DFT results

[G0W0@r²SCAN + r²SCAN relaxation energies] monoclinic hafnium oxide, Ag substituting for Hf (AgHf) (remark: less sure for a partly filled d or f shell; the host's gap may be too narrow; not converged with the cell's size; not checked against measurements): (+1/0) level relative to the valence band maximum = 0.83 eV, (−1/−2) level relative to the valence band maximum = 2.13 eV, (−2/−3) level relative to the valence band maximum = 3.04 eV
[HISS] 4H-silicon carbide, pair made of a vacancy on the C sublattice and a vacancy on the Si sublattice (VC–VSi), hk configuration, C(h) and Si(k) sites, total magnetic moment 0 μ_B for q = -2 and 1 μ_B for q = -3 (remark: this method missed its lab check): (−2/−3) level relative to the valence band maximum = 3.39 eV, (−2/−3) level's depth below the conduction band minimum = 0.30 eV
[r2SCAN] beta-Si3N4 (P63/m), Os on Si's site, net spin 2 μB at charge -4 and 1 μB at charge -5, in a metastable form at charge -4 (remark: one charge is never the lowest (negative U); an unsure charge correction; this method missed its lab check): (−4/−5) level relative to the valence band maximum = 3.52 eV, (−4/−5) level's depth below the conduction band minimum = 1.47 eV
[r²SCAN+rVV10 + SOC] As_Se in free-standing monolayer 2H-WSe2 (remark: depends on the cell's size; a carrier spreads over the cell; such values missed their lab check): (0/−1) level relative to the valence band maximum = 0.40 eV, (0/−1) level's depth below the conduction band minimum = 1.01 eV, ε(0/-1) vs. vacuum = -4.69 eV
[r²SCAN with HSE06 band edges + a polaron self-interaction correction] HfZrO4 (P-1), Al on Zr's site, an ordered alloy (remark: a charge may not be stable; the host's gap may be too narrow; the carriers probably lie mostly on the host's atoms; this method missed its lab check): (0/−1) level relative to the valence band maximum = 1.20 eV, (0/−1) level's depth below the conduction band minimum = 4.18 eV
[r²SCAN+rVV10 + SOC] single W vacancy in suspended monolayer 2H-WS2 subjected to 2% equibiaxial tension (remark: such values missed their lab check): (+1/0) level relative to the valence band maximum = -0.41 eV, (+1/0) level's depth below the conduction band minimum = 1.84 eV, ε(+1/0) vs. vacuum = -6.20 eV, (0/−1) level relative to the valence band maximum = 0.82 eV, (0/−1) level's depth below the conduction band minimum = 0.60 eV, ε(0/-1) vs. vacuum = -4.97 eV